DFT results

A lead-on-gallium substitution in Ga4TaZn2 [I4/mmm, No. 139] (1 in 16) was studied in r2SCAN, where its density of states N(E) averaged over approximately EF ± 0.4 eV equals 0.361 states/eV per atom.
Within HSE06, Ba2InZn6 [P-3m1, No. 164] is found to have a density of states N(E) averaged over approximately EF ± 0.4 eV of 0.443 states/eV per atom.
Within PBEsol, a cadmium-on-indium substitution in InPdZr6 [Pm-3, No. 200] (1 in 4) is found to have a density of states N(E) averaged over approximately EF ± 0.4 eV of 1.073 states/eV per atom.
N7Ti4Zr3 [R-3m, No. 166] was studied in HSE06, where its density of states N(E) averaged over approximately EF ± 0.4 eV equals 0.308 states/eV per atom.
Within MS0, Se2TeY4 [R-3m, No. 166] is found to have a density of states N(E) averaged over approximately EF ± 0.4 eV of 0.565 states/eV per atom.
A manganese-on-cobalt substitution (site 2 of 2) in Co3Ir3NbW [Amm2, No. 38] (1 in 12) was studied in HSE12s, where its density of states N(E) averaged over approximately EF ± 0.4 eV equals 0.367 states/eV per atom, its spin polarisation near the Fermi level equals 14.75 %, its total spin moment per cell equals 23.46 Bohr magnetons and its largest atomic spin magnetic moment equals 4.054 Bohr magnetons.
A cadmium-on-zinc substitution (next to 4 Ca and 4 La) in CaLa2Zn3 [P4/mmm, No. 123] (1 in 12) was studied in r2SCAN+SOC, where its density of states N(E) averaged over approximately EF ± 0.4 eV equals 0.758 states/eV per atom.
A ruthenium-on-iron substitution in FePt2Ti [P4/mmm, No. 123] (1 in 8) was studied in r2SCAN-L (remark: doubtful), where its density of states N(E) averaged over approximately EF ± 0.4 eV equals 0.504 states/eV per atom, its spin polarisation near the Fermi level equals -69.75 %, its total spin moment per cell equals 14.88 Bohr magnetons and its largest atomic spin magnetic moment equals 2.617 Bohr magnetons.
Within HSE06, a rubidium-on-barium substitution (12-fold site) in AuBa2Ca [R3m, No. 160] (12.5% Rb) is found to have a density of states N(E) averaged over approximately EF ± 0.4 eV of 0.916 states/eV per atom.
Within r2SCAN, PtRh2 [I4/mmm, No. 139] is found to have a density of states N(E) averaged over approximately EF ± 0.4 eV of 1.478 states/eV per atom.
Fe2PdAl2B2 [Cmmm] was studied in PBEsol, where its density of states N(E) averaged over approximately EF ± 0.4 eV equals 0.459 states/eV per atom, its spin polarisation near the Fermi level equals -2.84 % and its largest atomic spin magnetic moment equals 0.993 Bohr magnetons.
Within PBEsol, Ta substituting for Mo in MoP2 [Cmc21] (1 in 12) is found to have a density of states N(E) averaged over approximately EF ± 0.4 eV of 0.209 states/eV per atom.
A copper-on-zinc substitution in AgMgSe4Zn2 [I-42m, No. 121] (1 in 8) was studied in HSE06, where its density of states N(E) averaged over approximately EF ± 0.4 eV equals 0.478 states/eV per atom.
An antimony-on-titanium substitution in CaO4Ti2 [Cmcm, No. 63] (1 in 12) was studied in r2SCAN, where its density of states N(E) averaged over approximately EF ± 0.4 eV equals 0.383 states/eV per atom.
Ni7Zn3 [C2/m] was studied in BEEF-vdW, where its density of states N(E) averaged over approximately EF ± 0.4 eV equals 1.021 states/eV per atom, its spin polarisation near the Fermi level equals -26.95 % and its largest atomic spin magnetic moment equals 0.315 Bohr magnetons.
Within PBEsol, a palladium-on-titanium substitution in L12 titanium trialuminide [Pm-3m, No. 221] (1 in 8) is found to have a density of states N(E) averaged over approximately EF ± 0.4 eV of 0.482 states/eV per atom.
Within HSEsol, a lanthanum-on-barium substitution (next to 3 Ba, 12 Mg and 1 Sr) in ordered Ba0.75Sr0.25Mg2 [P3m1, No. 156] (1 in 9) is found to have a density of states N(E) averaged over approximately EF ± 0.4 eV of 0.683 states/eV per atom.
Within HSE06, a neutral antimony vacancy (next to 3 B) in B4InSb5 [Cm, No. 8] (30-atom cell) is found to have a density of states N(E) averaged over approximately EF ± 0.4 eV of 0.125 states/eV per atom.
Within HSEsol, a beryllium-on-cobalt substitution in L12 CoPt3 (1 in 8) is found to have a density of states N(E) averaged over approximately EF ± 0.4 eV of 0.548 states/eV per atom, a spin polarisation near the Fermi level of -1.05 % and a largest atomic spin magnetic moment of 2.473 Bohr magnetons.
Within r2SCAN, neutral gold on the zinc site (site 3 of 4) in AuMg3Zn8 [Cm, No. 8] (36-atom cell) is found to have a density of states N(E) averaged over approximately EF ± 0.4 eV of 0.224 states/eV per atom.
Neutral nickel on the aluminum site in AlCu3Ni4 [Pmm2, No. 25] (32-atom cell) was studied in PBEsol, where its density of states N(E) averaged over approximately EF ± 0.4 eV equals 0.940 states/eV per atom.
Within r2SCAN, a neutral tantalum vacancy (next to 5 Si, 6 Ta and 4 V) in Si6Ta5V5 [Amm2, No. 38] (32-atom cell) is found to have a density of states N(E) averaged over approximately EF ± 0.4 eV of 0.605 states/eV per atom.
La2RuPt3As4 [P-4m2] was studied in HSE06, where its density of states N(E) averaged over approximately EF ± 0.4 eV equals 0.346 states/eV per atom.
Within r2SCAN-L, AlMg3Pd12 [P4/mmm, No. 123] is found to have a density of states N(E) averaged over approximately EF ± 0.4 eV of 0.822 states/eV per atom.
Ag5MgZn2 [I4/mcm, No. 140] was studied in HSE06, where its density of states N(E) averaged over approximately EF ± 0.4 eV equals 0.238 states/eV per atom.
Within LDA, Sr2Pt4Ga3Sn [P-4m2] is found to have a density of states N(E) averaged over approximately EF ± 0.4 eV of 0.485 states/eV per atom.
Within OFR2, Sb4P3Se [Pm] is found to have a density of states N(E) averaged over approximately EF ± 0.4 eV of 0.372 states/eV per atom.
Al substituting for Sn in HgSnBi2 [Fm-3m] (1 in 8) was studied in HISS, where its density of states N(E) averaged over approximately EF ± 0.4 eV equals 0.527 states/eV per atom.
B2 VRu [Pm-3m] was studied in r2SCAN+SOC, where its density of states N(E) averaged over approximately EF ± 0.4 eV equals 1.577 states/eV per atom.
A zirconium-on-tantalum substitution (site 1 of 4) in Ta15W [Pm-3m, No. 221] (1 in 30) was studied in rev-vdW-DF2, where its density of states N(E) averaged over approximately EF ± 0.4 eV equals 1.272 states/eV per atom.
Within LDA, a neutral gold vacancy in AuIr2Zn4 [Cmmm, No. 65] (28-atom cell) is found to have a density of states N(E) averaged over approximately EF ± 0.4 eV of 0.309 states/eV per atom.
A neutral Ir vacancy (site 2 of 3) in Sr2Ir4InGe3 [P-4m2] (30-atom cell) was studied in r2SCAN+SOC, where its density of states N(E) averaged over approximately EF ± 0.4 eV equals 0.451 states/eV per atom.